First-principles data

PET-OMat-S+D3(BJ) (machine-learned potential) predicts that LaHI2 in No. 194 has a V/N of 29 A^3/atom.

vdW-DF-cx gives InCoRhTi in No. 119 a net magnetic moment μ of 0.0 μB per atom.

r2SCAN predicts that TlSc2RbSe4 in No. 187 has a me* of 0.84 m_e.

r2SCAN+D3(BJ) gives C6HBr2N3O6 in No. 5 (at 1.5 GPa) (remark: doubtful) a hole conductivity effective mass (directional harmonic mean) of 3.269 m_e.

AM05 predicts that ordered Mg0.5Hg0.5S in No. 156 has a formation energy from the elements of -0.7 eV atom⁻¹.

vdW-DF2 gives CaCuAs in P63/mmc an average DOS within approximately ±0.2 eV of the Fermi level of 0.034 states/eV per atom.

HSE06 predicts that RhNiCo2W2 in No. 5 (+0.8% biaxial strain in the (001) plane) has a V/N of 13 A^3/atom.

mBJ gives Pb3HgSe2Te2 in Amm2 (remark: doubtful) a hole conductivity effective mass (directional harmonic mean) of 0.186 m_e.

r2SCAN predicts that In2AgF7 in No. 166 (remark: doubtful: two programs disagree under PBEsol) has a calculated E_gap of 1.1 eV.

r2SCAN predicts that RhMn3Ti4 in No. 123 has a V/N of 13 A^3/atom.

MN12-SX predicts that Au2AsPO8 in No. 81 has a calculated E_gap of 3.9 eV.

r2SCAN gives SnS2 in No. 227 (at 3 GPa) a me* of 0.38 m_e.